DFT results

formula; symmetry; theory; result
cubic (NH4)2PuCl6; Fm-3m; r2SCAN+rVV10; "mean Bader effective charge QB of N -1.14 e; mean Bader effective charge QB of H 0.50 e; mean Bader effective charge QB of Pu 2.18 e; mean Bader effective charge QB of Cl -0.65 e"
orthorhombic Ba2Au5Sb3; Ibam; r2SCAN+rVV10; "mean Bader effective charge QB of Ba 1.35 e; mean Bader effective charge QB of Au -0.62 e; mean Bader effective charge QB of Sb 0.13 e"
tetragonal GeS (germanium monosulfide); P4/nmm; r2SCAN+rVV10; "mean Bader effective charge QB of Ge 0.90 e; mean Bader effective charge QB of S -0.90 e"
tetragonal LaZn2Al2; I4/mmm; DFT (r2SCAN); "mean Bader effective charge QB of La 1.40 e; mean Bader effective charge QB of Zn -0.99 e; mean Bader effective charge QB of Al 0.29 e"